Calculated properties

According to HISS, the Sn_{As} defect (site 1 of 4) in Ni4Hf3As4 [P1] (1 in 12) has an electronic DOS in a window of about ±0.4 eV centered on the Fermi energy of 0.165 states/eV per atom. At the HSE06 level, GaNiY(010) surface [Pnma] (4.2 Å film) shows a calculated band gap Eg of 0.00 eV. According to r2SCAN+SOC, the Sn_{Bi} defect in La2AsBi [R-3m] (1 in 7) (remark: doubtful: it includes the strain energy of another functional's geometry) has a ΔE_sub of 1.24 eV. According to PBEsol+DMFT, the Li_{Sn} defect in hexagonal SnMn3 [P6_3/mmc] (1 in 6) (remark: doubtful: the cell may not be fully relaxed) has a highest long-lived on-site d-electron moment in the paramagnetic (PM) phase of 3.429 μ_B and a largest instantaneous d-shell magnetic moment of 3.600 μ_B. At the SCAN level, InAl5P3As3 [P3m1] shows an electronic DOS in a window of about ±0.4 eV centered on the Fermi energy of 0.216 states/eV per atom. At the vdW-DF2 level, a film, in (11-20) orientation, of IrB (iridium monoboride) (about 14 Å thick, with Ru for the outermost Ir) shows an electronic DOS in a window of about ±0.2 eV centered on the Fermi energy of 0.448 states/eV per atom. At the vdW-DF3-opt1 level, PtRu [P4/mmm] shows an atomic volume of 14.3 Å³/atom. According to r²SCAN, InGa3AsBi3 [Amm2] has a unit cell dimension a of 4.443 angstrom, a b-axis lattice constant of 8.871 angstrom, a lattice constant c of 12.61 angstrom, a ρ of 6.853 g cm⁻³, an average nearest-neighbor distance ⟨dNN⟩ of 2.631 angstrom and a mean bond length at the As site for 4-fold coordination of 2.603 angstrom. According to TASK, IrNa2O4(001) surface [C2/m] (15.7 Å film) has an electronic DOS in a window of about ±0.2 eV centered on the Fermi energy of 0.523 states/eV per atom, a spin polarisation near the Fermi level of 99.94 % and a largest local spin magnetic moment μ_spin of 0.520 μ_B. At the HSE06 level, the V_{H}⁰ defect in a sheet of H3OBr (35-atom cell) shows a calculated widest gap in the density of states around EF of 3.964 eV, a calculated HOMO-LUMO gap of 1.985 eV, a total spin moment per cell of 1 μ_B and a largest local spin magnetic moment μ_spin of 0.448 μ_B. At the optPBE-vdW level, Ca2PdPtIn12 [I4/mmm] shows an electronic DOS in a window of about ±0.4 eV centered on the Fermi energy of 0.386 states/eV per atom and a ΔH_mix relative to CaPdIn6 (P4/mmm) and CaPtIn6 (P4/mmm) of 0.651 meV atom⁻¹. According to WC, Ag5HfMg4(101) surface [P4/mmm] (12.5 Å film) has an electronic DOS in a window of about ±0.2 eV centered on the Fermi energy of 0.488 states/eV per atom. At the MACE-MPA-0 (machine-learned potential) level, Al5AsP3Sb [Cm] shows a bulk modulus B of 84 GPa. According to HSE06, Zn substituting for Cu in CuAl2O4 [I41/amd] (1 in 4) (remark: doubtful: it includes the strain energy of another functional's geometry) has a ΔE_sub of -2.47 eV. According to LDA, the V_{Pd}⁰ defect in CuPdRbF5 [Imma] (32-atom cell, from the pure elements) (remark: doubtful: it includes the strain energy of another functional's geometry) has a formation energy of 2.21 eV. At the r²SCAN level, Ir4Ta2ScYSb4 [Pm] shows an orientationally averaged effective hole mass (harmonic average) of 0.680 mₑ. At the rVV10 level, Sb2CrS6 [P-1] (remark: doubtful: the average over energy may be far from the value at the Fermi level itself, and can even change the other way) shows a spin polarisation near the Fermi level of -9.80 %. According to PBEsol, RhMo(110) surface [P4/mmm] (7.7 Å film) has an electronic DOS in a window of about ±0.2 eV centered on the Fermi energy of 1.093 states/eV per atom. According to r²SCAN, a neutral O vacancy (next to 1 Cd, 2 In and 1 Mg) in MgCdIn4O8 [C2/m] (28-atom cell, from the pure elements) has a formation energy of 3.66 eV. According to HSE06, the In_{Mg} defect in Ni3Mg2As [P6_3/mmc] (1 in 12) has an electronic DOS in a window of about ±0.4 eV centered on the Fermi energy of 0.365 states/eV per atom. At the PET-OMat-S (machine-learned potential) level, PbHgSr(11-20) surface [P6_3mc] (10.0 Å film) shows a surface energy of 0.49 J m⁻². According to r2SCAN+rVV10, Al3Ni2Co6Rh [Fmmm] has an electronic DOS in a window of about ±0.4 eV centered on the Fermi energy of 0.764 states/eV per atom, a spin polarisation near the Fermi level of -56.16 % and a largest local spin magnetic moment μ_spin of 1.913 μ_B. According to PBEsol, the Lu_{Sc} defect in Cu2ScO4 [C2/c] (1 in 4) (remark: doubtful: it relaxed to a cell whose proportions differ from the given one's by over 8%) has an electronic DOS in a window of about ±0.4 eV centered on the Fermi energy of 0.408 states/eV per atom, a spin polarisation near the Fermi level of 27.84 %, a total spin moment per cell of 3.299 μ_B and a largest local spin magnetic moment μ_spin of 0.246 μ_B. According to r²SCAN, Hf2Al [P63/mmc] has a bulk modulus B of 118 GPa.